Computed values

Formula, System, Theory, Remark, Square of the thickness-mode electromechanical coupling factor kt [%]
Sr-Sn co-doped wurtzite AlN with 4.17% Sr and 4.17% Sn on the cation sites, "cell and ions relaxed to zero stress, single Al44Sr2Sn2N48 SQS cell", DFT-PBEsol, the same calculation in r2SCAN+rVV10 missed its lab check, 7.5
wurtzite ZnS with Ca on 16.7% of the cation sites, "stress-free, one quasi-random Zn40Ca8S48 cell", DFT-HSE06, not checked against measurements; functionals disagree widely, 4.8